Simulation summary

formula	space group	system	theory	remark	result
bulk GaAs (F-43m) in which 3.12% of the gallium sites are occupied by aluminum (impurity density 6.9×10²⁰ cm⁻³)	-	periodically repeated neutral impurity with -43m point symmetry, at the pure host's r2SCAN lattice constants	DFT-r2SCAN	not checked against measurements	average Al nearest-neighbor distance 2.452 angstrom; displacement Δr of Al relative to the host lattice site 0.00 angstrom; average bond length of the replaced host atom before doping 2.454 angstrom
rutile stannic oxide	P4_2/mnm	Mo_Sn center, total spin moment of 0 μB in the +2 charge state and 1 μB in the +1 charge state	DD-r²SCAN + one-dimensional multiphonon theory with HSE06 coupling	other routes probably dominate; such values missed their lab check badly, and real capture can be far faster	direct MPE electron capture cross section at 300 K (initial charge +2) 1.2e-19 cm²
intermediate in the aqueous cleavage of the Si-C bond of SiF3-CH2F (a cluster model of a low-k film, as made or after a plasma) by OH⁻	-	3 further explicit waters, etchant at 1 mol/L, associative path; at this point: adduct	ωB97M-V/SMD//B3LYP-D4	-	Wiberg bond order between the central Si and the leaving C 0.72; IAO partial charge of the central Si 1.91 e; net atomic charge of the leaving C from IAO population analysis -0.40 e; Si-O WBO (newly formed bond) 0.69
tetragonal titanium trialuminide	I4/mmm	freestanding nanowire (growth direction [001], diameter 0.75 nm), D0₂₂ structure, 24 atoms per repeat, Al18Ti6	RPBE on rescaled r²SCAN geometries	partly reconstructed from the ideal cut	Fermi-level DOS per atom 0.535 states/(eV atom)
reaction AlCpCl* → Al(Cp)* + Cl* on Al/Cu-terminated θ-CuAl2(101)	-	-	r²SCAN+rVV10//rev-vdW-DF2	this method puts whole depositions too far uphill	ΔE of reaction with adsorbates at infinite separation -0.16 eV
a-SiO2 with OH coverage of 4.1 nm⁻²	-	C atom (in C7H8OSi; bonded to 3 H and O) of the adsorbed product of the step O-H* + O-SiPh(OMe)2* → (O)2SiPh(OMe)* + MeOH (earlier: SiPh(OMe)3 binds at O-H and loses OMe as MeOH), θ = 0.69 nm⁻²	HSE06 ΔSCF on r²SCAN+rVV10 geometries	not checked against measurements; one small patch, and a learned potential made the glass; the surface is metastable, as it has a lower form; the product may have lower forms	core-level C 1s binding-energy shift relative to C bonded to 3 H and O in gaseous SiPh(OMe)3 0.19 eV
2H-aluminium nitride	-	Be_Al-Ti_Al, charge -1, spin 1/2, about Cs symmetry, nucleus: N with 1 Be at 1.83 Å, 2 Al at 1.85 Å and 1 Ti at 1.91 Å, 1.91 Å from the atom with the most spin	DD-PBE0 on HSE06 geometries	-	a_iso(¹⁴N) -3.21 MHz; nitrogen-14 anisotropic hyperfine parameter (A∥ − a)/2 0.23 MHz; C_Q(¹⁴N) -1.13 MHz; Voronoi atomic spin population ρ -0.012 electrons
wurtzite GaN	P63mc	Li on Ga's site next to S on N's site, charge 0, spin 1/2, about Cs symmetry, nucleus: N with 3 Ga at 1.94 to 1.97 Å and 1 Li at 2.23 Å, with the most spin	DD-PBE0 on HSE06 geometries	-	a_iso(¹⁴N) 25.2 MHz; nitrogen-14 anisotropic hyperfine parameter (A∥ − a)/2 35.2 MHz; C_Q(¹⁴N) 4.07 MHz; Voronoi atomic spin population ρ 0.748 electrons
bare Ta(110) surface	-	surface Ta atom (bonded to H and 10 Ta, and to Si of the adsorbate; 0.1 Å above the adsorbate-free surface's top heavy atom) beside the adsorbed product of the step SiH4 → SiH3* + H*, θ = 0.81 nm⁻²	r²SCAN ΔSCF on r²SCAN+rVV10 geometries	its lab check passed, but had no case like this; the product may have lower forms	Ta 4f7/2 binding energy (referenced to the Fermi level, calibrated to one measured line) 21.87 eV; Ta 4f7/2 relative binding energy (substrate line set to zero) 0.30 eV; initial-state term of ΔE_B(Ta 4f7/2) relative to the substrate line 0.36 eV; Ta 4f7/2 core-level shift from the substrate line (final-state part only) -0.06 eV
H3PO4-mediated Ge–O cleavage of Ge(OH)F2-OSiH3 in water (cluster model for the oxide of SiGe)	-	explicit solvation by 3 further H2O, 1 mol dm⁻³ etchant, by an associative mechanism	ωB97M-V/SMD//B3LYP-D4	this method missed its lab check	complexation free energy at 25 °C (reactant complex minus separated reactants) 10.3 kJ mol⁻¹; relative Gibbs energy of TS1 (Ge-O bond forming and H transfer, 25 °C, separated reactants taken as zero) 15.5 kJ mol⁻¹; Gibbs free energy at 25 °C of adduct intermediate Int1 referenced to the infinitely separated reactants -8.9 kJ mol⁻¹; free energy of the second transition state (formation of the Ge–O bond) relative to the isolated reactants at 25 °C 4.4 kJ mol⁻¹; Gibbs energy ΔG of the 2nd intermediate (addition complex) relative to the infinitely separated reactants at 25 °C -18.6 kJ mol⁻¹; G(INT3, adduct) − G(separated reactants) at 25 °C -9.7 kJ mol⁻¹
gas-phase dissociative electron attachment e⁻ + GaCl2(NEtMe) → GaCl(NEtMe) + Cl⁻	-	-	CCSD(T)//ωB97X-D3(BJ)	not checked against measurements	thermodynamic energy threshold E_thr at 0 K 0.86 eV
Si(100)-(2×1)-H phase with all dimers doubly occupied as H–Si–Si–H	-	band of the bend of SiH bonded to three Si (2 modes per cell) at the reacting site before the step Si-H* + HfCl4 → Si-Cl* + HfHCl3, in-plane cell area of 1.2 nm²	r²SCAN+rVV10	not checked against measurements	infrared intensity I_⊥ (per cell, field perpendicular to the surface plane) 0.2 km/mol
adsorbed COOH on chd-precovered (1.9 nm⁻²) Ru(0001)	-	1.59 nm² cell, chd: 1,3-cyclohexadiene	rev-vdW-DF2	this method missed its lab check on clean surfaces	formation energy E_f with respect to gaseous H2O, CH4 and H2 1.02 eV
unmodified TiC (100) surface	-	ordered monolayer of the carboxylic acid C5H10O2 (R-COOH → RCOO* + ½ H2, R = butyl), Γ = 5.36 molecules nm⁻², 1/cell	optB88-vdW on rev-vdW-DF2 geometries	not checked against measurements	average reaction energy per adsorbate (uncoated surface and gas as reference, negative = favourable) -1.53 eV
W(110), with half a layer of O in threefold hollows (2×1)	-	Ti atom (in C6H18N3Ti; bonded to 3 N, and to 2 O of the surface) of the adsorbed product of the step Ti(NMe2)4 → Ti(NMe2)3* + NMe2*, coverage 0.88 per nm²	PBEsol ΔSCF on r²SCAN+rVV10 geometries	its lab check passed, but had no case like this; its calibration, in a metal, may not carry over; the product may have lower forms; less sure for a transition metal in a compound	Ti 2p3/2 binding energy (referenced to the Fermi level, calibrated to one measured line) 455.16 eV
β-gallia	C2/m	Be_Ga-Li_Ga, lowest-energy configuration for each charge state	DFT-HSE06	not checked against measurements	change in defect formation energy at -1.5% volumetric strain under hydrostatic deformation, charge state -1, Fermi level at the VBM 0 meV; change in defect formation energy at +1.5% volumetric strain under hydrostatic deformation, charge state -1, Fermi level at the VBM -19 meV; ΔE_form (-2% biaxial strain, (001) plane, q = -1, E_F at VBM) -75 meV; ΔE_form (+2% biaxial strain, (001) plane, q = -1, E_F at VBM) -192 meV; change in defect formation energy at -1% strain under uniaxial stress along [100], charge state -1, Fermi level at the VBM -14 meV; change in defect formation energy at +1% strain under uniaxial stress along [100], charge state -1, Fermi level at the VBM 2 meV